Calculated properties

a free-standing (11-20) film of 10 cation layers cut from wurtzite (P63mc) GaN, with 1 H2O taken up on each face per 29 Å² cell; r2SCAN+rVV10 (remark: not checked against measurements); surface stress along the cell's 5.19 Å edge (positive if tensile): -0.30 N/m; surface stress perpendicular to the cell's 5.19 Å edge (positive if tensile): -0.27 N/m; magnitude of the shear surface stress along the cell's 5.19 Å edge: 0.00 N/m
slab model of the tetragonal HfO2 (001) surface (P42/nmc, free-standing, 6 cation layers), indexed on a 3.6 × 3.6 × 5.2 Å cell, at +3% biaxial strain, bare, held to its symmetry; r2SCAN+rVV10 (remark: not checked against measurements; keeps its phase only while its symmetry is held); surface stress along the cell's 5.19 Å edge (positive if tensile): 0.76 N/m; surface stress perpendicular to the cell's 5.19 Å edge (positive if tensile): 0.76 N/m; magnitude of the shear surface stress along the cell's 5.19 Å edge: 6.49 N/m